Calculated properties

1. TmIn3(100)/ZnSiN2(010) junction: r2SCAN+rVV10 (remark: this method failed a lab check: work of separation) work of separation 1.80 J/m2
2. Fm-3m Pt(110) on Fm-3m PtIn2(111): r2SCAN+rVV10 work of separation 3.48 J/m2, closest atomic contact across the interface 2.60 Å, contact potential difference 1.16 eV